formula; symmetry; method; result
HfGeSe₄; Cmc2₁; r²SCAN+rVV10; "elastic stiffness C11 122 GPa; elastic stiffness C12 15.7 GPa; elastic stiffness C13 15.6 GPa; elastic stiffness C22 32.2 GPa; elastic stiffness C23 16.2 GPa; elastic stiffness C33 77.8 GPa"
PdV3O9; C2/c; r2SCAN; "elastic stiffness C44 13.8 GPa; elastic stiffness C55 31.3 GPa; elastic stiffness C66 31.5 GPa; elastic stiffness C15 -5.7 GPa; elastic stiffness C25 10.2 GPa; elastic stiffness C35 5.7 GPa"
Y₂NiPtAl₄; Amm2; r2SCAN; "elastic stiffness C44 53.6 GPa; elastic stiffness C55 66.4 GPa; elastic stiffness C66 101 GPa"
AgCuHgSnS₄; I-4; r2SCAN; elastic stiffness C16 -0.6 GPa